Calculated properties

According to r2SCAN on HSE06 geometries, Li substituting for Zn (Li_{Zn}) in InGaZnO4 (#10) (Ga and Zn ordered in rows, charge 0, spin 1/2, about C1 symmetry, nucleus: O with 1 Ga at 1.91 Å, 1 Li at 2.03 Å and 1 Zn at 2.03 Å, with the most spin) has an eQV_zz/h at the ¹⁷O nucleus of -11.4 MHz and an atomic spin population (Voronoi partitioning) of 0.734 electrons. According to r2SCAN on HSE06 geometries, the H–N complex (H_{i}–N_{O}) in monoclinic ZrO2 (#14) (charge +1, spin 1/2, on the O site with 3 Zr at a mean 2.09 Å, about C1 symmetry, nucleus: O with 4 Zr at 2.17 to 2.32 Å and 1 H at 2.31 Å, 2.79 Å from the atom with the most spin) (remark: this charge is never the stable one) has an eQV_zz/h at the ¹⁷O nucleus of -0.67 MHz and an atomic spin population (Voronoi partitioning) of 0.009 electrons. At the r2SCAN on HSE06 geometries level, Se substituting for O (Se_{O}) in alpha-quartz SiO2 (#154) (charge -1, spin 1/2, about C1 symmetry, nucleus: O with 2 Si at 1.60 to 1.69 Å, 1.69 Å from the atom with the most spin) (remark: this charge is never the stable one) shows an eQV_zz/h at the ¹⁷O nucleus of -3.93 MHz and an atomic spin population (Voronoi partitioning) of 0.118 electrons. According to r2SCAN on HSE06 geometries, Ni at an interstitial site (Ni_{i}) in monoclinic HfO2 (charge +3, spin 1/2, about C1 symmetry, nucleus: O with 4 Hf at 2.15 to 2.34 Å and 1 Ni at 2.42 Å, 2.42 Å from the atom with the most spin) has an eQV_zz/h at the ¹⁷O nucleus of -3.50 MHz and an atomic spin population (Voronoi partitioning) of 0.115 electrons. According to r2SCAN on HSE06 geometries, an O monovacancy (V_{O}) in theta-Al2O3 (charge +1, spin 1/2, on the O site with 3 Al at a mean 1.83 Å, about Cs symmetry, nucleus: O with 3 Al at 1.74 to 1.89 Å, 1.74 Å from the atom with the most spin, mean of 2 alike) (remark: this charge is never the stable one) has an eQV_zz/h at the ¹⁷O nucleus of 3.85 MHz and an atomic spin population (Voronoi partitioning) of 0.039 electrons. According to r2SCAN on HSE06 geometries, Mg substituting for Ti (Mg_{Ti}) in antiferrodistortive SrTiO3 (charge -1, spin 1/2, about C1 symmetry, nucleus: O with 1 Ti at 1.95 Å, 1 Mg at 2.10 Å and 2 Sr at 2.57 to 2.61 Å, with the most spin) (remark: this charge is never the stable one; some of the distortion may be the host's own) has an eQV_zz/h at the ¹⁷O nucleus of -7.84 MHz and an atomic spin population (Voronoi partitioning) of 0.453 electrons. According to DD-PBE0 on HSE06 geometries, Na substituting for Ga (Na_{Ga}) in β-Ga2O3 (charge -1, spin 1/2, on the Ga site with 6 O at a mean 2.00 Å, about C1 symmetry, nucleus: O with 2 Ga at 1.77 to 1.78 Å and 1 Na at 2.11 Å, 3.18 Å from the atom with the most spin) (remark: the sign means little, as η is near 1) has an eQV_zz/h at the ¹⁷O nucleus of -5.22 MHz. According to r2SCAN on HSE06 geometries, a vacancy of Hf in HfSiO4 (I41/amd) (charge -3, spin 1/2, about Cs symmetry, nucleus: O with 1 Si at 1.61 Å and 2 Hf at 2.13 to 2.30 Å, 2.74 Å from the atom with the most spin, mean of 2 alike) (remark: this charge is never the stable one; the sign means little, as η is near 1) has an eQV_zz/h at the ¹⁷O nucleus of -2.56 MHz.